Simulation summary

N2 Sn2 Sr3 [P21/m, no. 11], 119Sn Mössbauer spectrum by r2SCAN+rVV10 → mean isomer shift against CaSnO3 or SnO2 2.02 mm/s
Y4GaSn3 [Pmm2], 119Sn Mössbauer spectrum by r2SCAN → mean isomer shift against CaSnO3 or SnO2 1.85 mm/s
C1 Sn12 Y20 [P2/m, no. 10], 119Sn Mössbauer spectrum by r2SCAN → mean isomer shift against CaSnO3 or SnO2 1.80 mm/s
Ni2 Sn1 V1 [C2/m, no. 12], 119Sn Mössbauer spectrum by r2SCAN → mean isomer shift against CaSnO3 or SnO2 1.18 mm/s
Ni3 Sn2 [R-3m, no. 166], 119Sn Mössbauer spectrum by r2SCAN → mean isomer shift against CaSnO3 or SnO2 1.67 mm/s
Ca3 Pd1 Sn5 [P-62m, no. 189], 119Sn Mössbauer spectrum by r2SCAN → mean isomer shift against CaSnO3 or SnO2 2.21 mm/s
Au4 Bi1 Sn3 Sr2 [P-4m2, no. 115], 119Sn Mössbauer spectrum by r2SCAN → mean isomer shift against CaSnO3 or SnO2 2.02 mm/s
Ca2IrPt3Sn4 [P-4m2], 119Sn Mössbauer spectrum by r2SCAN → mean isomer shift against CaSnO3 or SnO2 1.59 mm/s
Ca7 N2 Sn3 [Cmmm, no. 65], 119Sn Mössbauer spectrum by r2SCAN → mean isomer shift against CaSnO3 or SnO2 1.91 mm/s
ScHf3Sn2C2 [P3m1], 119Sn Mössbauer spectrum by r2SCAN → mean isomer shift against CaSnO3 or SnO2 2.07 mm/s
CuScSn2S5 [Cmc21], 119Sn Mössbauer spectrum by r2SCAN → mean isomer shift against CaSnO3 or SnO2 2.53 mm/s
Ca4 Pd4 Sn3 [C2/c, no. 15], 119Sn Mössbauer spectrum by r2SCAN → mean isomer shift against CaSnO3 or SnO2 1.73 mm/s
La2Pd4PtSn3 [P-4m2], 119Sn Mössbauer spectrum by r2SCAN → mean isomer shift against CaSnO3 or SnO2 1.77 mm/s
Ni7Sn3 [C2/m], 119Sn Mössbauer spectrum by r2SCAN → mean isomer shift against CaSnO3 or SnO2 1.41 mm/s
Al2 La3 Sn3 [Cmcm, no. 63], 119Sn Mössbauer spectrum by r2SCAN → mean isomer shift against CaSnO3 or SnO2 1.91 mm/s
In1 Mg2 Sn3 [P4/mmm, no. 123], 119Sn Mössbauer spectrum by r2SCAN → mean isomer shift against CaSnO3 or SnO2 2.59 mm/s
Au1 Ba2 In3 Sn4 [P-4m2, no. 115], 119Sn Mössbauer spectrum by r2SCAN → mean isomer shift against CaSnO3 or SnO2 2.23 mm/s
CsSn [P-43n], 119Sn Mössbauer spectrum by r2SCAN → mean isomer shift against CaSnO3 or SnO2 2.27 mm/s
Ir2 La2 Ni1 Sc1 Sn3 [Amm2, no. 38], 119Sn Mössbauer spectrum by r2SCAN → mean isomer shift against CaSnO3 or SnO2 1.78 mm/s
Pd1 Rh1 Sn2 [Pmc21, no. 26], 119Sn Mössbauer spectrum by r2SCAN → mean isomer shift against CaSnO3 or SnO2 1.82 mm/s
Au1 Ni1 Sn2 [Pmmn, no. 59], 119Sn Mössbauer spectrum by r2SCAN → mean isomer shift against CaSnO3 or SnO2 2.02 mm/s
YRhSn3 [I4mm], 119Sn Mössbauer spectrum by r2SCAN → mean isomer shift against CaSnO3 or SnO2 2.03 mm/s
Ca9 O2 Sn3 [P-3m1, no. 164], 119Sn Mössbauer spectrum by r2SCAN → mean isomer shift against CaSnO3 or SnO2 1.68 mm/s
Ba2 Pd3 Sn4 Zn1 [P-4m2, no. 115], 119Sn Mössbauer spectrum by r2SCAN → mean isomer shift against CaSnO3 or SnO2 1.96 mm/s